Computed values

hydrogen-terminated germanium (110) with one Ge-H bond per top-layer atom, etch step (*Ge)(*GeH)2GeF + HCl(g) → (*Ge)(*GeH)GeClF + *GeH2 (HCl breaking the Ge-Ge chain bond), in-plane cell area of 1.36 nm²; RPBE//r²SCAN+rVV10 (remark: r2SCAN+rVV10 missed its lab check on barriers); activation barrier (from the adsorbed state): 2.12 eV; transition-state energy (relative to the separated reactants): 2.03 eV; reverse barrier: 1.01 eV
amorphous Si3N4 with 4.3 NH2 and 4.3 NH per nm², carrying the product of N-H* + Ru(C6H6)(chd) → N-Ru(C6H6)(chd·H)*, reaction Ru(C6H6)(chd·H)* + H2 → RuH(C6H6)* + chd·H2, supercell area of 1.16 nm²; optB88-vdW//r²SCAN+rVV10 (remark: not checked against measurements; a lower path may exist; a spin crossing wasn't calculated; its edge-sharing tetrahedra may be unusually reactive; one patch of a glass that a learned potential made; the precursor's own reaction is doubtful; the slab has a lower form); activation barrier (from the adsorbed state): 0.47 eV; transition-state energy (relative to the separated reactants): 0.30 eV
pristine SrO-terminated (001) facet of SrTiO$_3$ in its tetragonal phase, etch step CH3Cl(g) → CH3 (on 1 O and 1 Sr) + Cl (on 2 Sr) (CH3Cl breaking its C-Cl bond), cell area 1.21 nm²; RPBE//r²SCAN+rVV10 (remark: not checked against measurements); activation barrier (from the adsorbed state): 1.12 eV; transition-state energy (relative to the separated reactants): 1.14 eV; reverse barrier: 2.55 eV
AlN(10-10) with adsorbed NH$_2$ (one per top Al) and H (one per top N), reaction N-H* + N-AlMe(OiPr)* → (N)2Al(OiPr)* + CH4 (later ligand exchange; following N-H* + AlMe2(OiPr) → N-AlMe(OiPr)* + CH4; the grafted Al is bonded to one N and one NH2 of the surface), surface supercell of 0.93 nm²; r²SCAN+rVV10 (remark: this method missed its lab check on barriers; may be largely strain); activation barrier: 1.59 eV; reverse barrier (from the adsorbed products): 1.22 eV
bare Ru(0001), reaction C5H7O2* + NH3 → Hacac + NH2* at a full inhibitor layer of acetylacetone (enol) (bound by Hacac → C5H7O2* + ½ H2; 2.5 per nm²), 1.57 nm² cell; rev-vdW-DF2//r²SCAN+rVV10 (remark: r2SCAN+rVV10 missed its lab check on layers' densities and losses; a higher saddle may lie on the way); activation barrier (from the adsorbed state): 1.36 eV; transition-state energy (relative to the separated reactants): 0.70 eV
TiN(111), with a full layer of O in the places of the next N, and H on one O in three, etch step *Ti + *OH + HCl(g) → *Ti-Cl + H2O(g) (HCl turning OH into H2O), 0.93 nm² cell; r²SCAN+rVV10 (remark: not checked against measurements; a lower path may exist; a structure isn't fully relaxed; a surface atom is also pulled from its site); activation barrier (from the adsorbed state): 2.30 eV; transition-state energy (relative to the separated reactants): 1.72 eV; reverse barrier (from the adsorbed products): 0.45 eV
amorphous Al2O3 with 7.2 OH per nm², reaction WF6 → WF5* + F*, 1.11 nm² cell; r²SCAN+rVV10 (remark: this method missed its lab check on barriers; a higher saddle may lie on the way; includes a surface proton's move; one patch of a glass that a learned potential made; other bonds change too; the saddle may be that of another motion; the slab has a lower form); activation barrier (from the adsorbed state): 0.51 eV
Si(111), with one H on each top Si atom, etch step (*Si)GeH(OH)2 + H2O(g) → *SiH + GeH(OH)3(g) (H2O breaking the last Ge-Si back bond), 1.15 nm² cell; rev-vdW-DF2//r²SCAN+rVV10 (remark: r2SCAN+rVV10 missed its lab check on barriers); activation barrier (from the adsorbed state): 1.72 eV; transition-state energy (relative to the separated reactants): 1.36 eV; reverse barrier (from the adsorbed products): 1.38 eV